Simulation summary

| compound | space group | system | functional | remark | Fermi velocity averaged over the Fermi surface [×10⁵ m/s] |
|---|---|---|---|---|---|
| BaAs3 | C2/m | r2SCAN-relaxed structure, c < b < a | DFT (r2SCAN) | without dispersion, so weakly bound layers or chains may lie too far apart; its Fermi surface is small, so slight doping could change this greatly; it has a gap, or nearly one, in some functional, so may be no metal | 3.19 |
| AgMo6Te6 | C2/m | r2SCAN-relaxed structure, b < c < a | DFT (r2SCAN) | without dispersion, so weakly bound layers or chains may lie too far apart | 2.40 |
| YNi2P2 | I4/mmm | r2SCAN structure | r2SCAN + spin-orbit coupling | - | 5.69 |
| Na2Li5Sn4 | R-3m | r2SCAN-relaxed structure | LAK | - | 6.57 |
| YAl2Ge2 | P-3m1 | r2SCAN-relaxed structure | hybrid DFT (HSE06) | - | 9.24 |
| HgCd2 | I4/mmm | r2SCAN-relaxed structure | r2SCAN + spin-orbit coupling | - | 13.5 |
| CoIn3 | P42/mnm | r2SCAN-relaxed structure | hybrid DFT (HSE06) | - | 5.83 |
| Hf4CuP | P4/mcc | r2SCAN structure | DFT (PBEsol) | - | 3.18 |
| nickelphosphide (Ni3P) | - | r2SCAN-relaxed structure | LAK | - | 2.44 |
| LuB4 | P4/mbm | r2SCAN-relaxed structure | r2SCAN + spin-orbit coupling | - | 7.45 |
| Sr7Au3 | P63mc | r2SCAN-relaxed structure | DFT (r2SCAN) | - | 2.81 |
| antiperovskite Sc3InC | Pm-3m | r2SCAN-relaxed structure | r2SCAN + spin-orbit coupling | its Fermi surface is small, so slight doping could change this greatly | 2.48 |
| Pd5SnP | P4/mmm | r2SCAN-relaxed structure | DFT (r2SCAN) | - | 6.20 |
| SrRu2As2 | I4/mmm | r2SCAN-relaxed structure | hybrid DFT (HSE06) | - | 6.89 |
| Li2AuGa | F-43m | r2SCAN-relaxed structure | DFT (r2SCAN) | - | 11.3 |
| Ta5B6 | Cmmm | r2SCAN structure, axes a < c < b | DFT (PBEsol) | - | 6.96 |
| RhAs | Pnma | after r2SCAN structural relaxation, unit cell with b < a < c | r2SCAN + spin-orbit coupling | - | 3.98 |
| LiSr2Ge3 | Fddd | r2SCAN-relaxed structure, a < b < c | hybrid DFT (HSE06) | its Fermi surface is small, so slight doping could change this greatly | 2.75 |
| Ca2Pd2Ga | C2/c | r2SCAN-relaxed structure, b < c < a | r2SCAN + spin-orbit coupling | - | 5.89 |
| ScPdZn | Cmcm | at the r2SCAN equilibrium geometry, lattice constants ordered a < c < b | r2SCAN + spin-orbit coupling | - | 5.91 |
| Cu3Au-type VIr3 | - | r2SCAN-relaxed structure | LAK | - | 6.91 |
| HfP2 | Pnma | r2SCAN structure, axes b < a < c | DFT (r2SCAN) | - | 5.33 |
| Cr3Si-type Mo3Si | - | r2SCAN-relaxed structure | LAK | - | 6.78 |
| TiCuGe | Pnma | after r2SCAN structural relaxation, unit cell with b < a < c | LAK | - | 2.66 |
| Sr3Al2Ge2 | Immm | r2SCAN-relaxed structure, a < b < c | DFT (PBEsol) | - | 4.65 |
| LuRhSn | P-62m | r2SCAN-relaxed structure | DFT (PBEsol) | - | 4.50 |
| BaRu3Sn6 | Cmcm | r2SCAN structure, axes c < a < b | DFT (PBEsol) | - | 3.86 |
| CaAu | Cmcm | r2SCAN structure, axes a < c < b | LAK | - | 6.85 |
| SrCu4As2 | R-3m | r2SCAN-relaxed structure | hybrid DFT (HSE06) | - | 6.00 |
| SrNiGe2 | Cmcm | r2SCAN-relaxed structure, c < a < b | LAK | - | 5.91 |
| Ni13In9 | C2/m | r2SCAN-relaxed structure, b < c < a | DFT (r2SCAN) | - | 3.40 |
| Zr5Pb3Si | P63/mcm | r2SCAN-relaxed structure | LAK | - | 3.45 |